DFT results

| formula | space group | theory | result |
|---|---|---|---|
| SrMgPtGa₂ | Imm2 | r²SCAN | average Bader charge of Sr 1.39 e; average Bader charge of Mg 1.50 e; average Bader charge of Pt -1.87 e; average Bader charge of Ga -0.51 e |
| HfZrBiAs | P-6m2 | r²SCAN | average Bader charge of Hf 1.57 e; average Bader charge of Zr 1.50 e; average Bader charge of Bi -1.23 e; average Bader charge of As -1.85 e |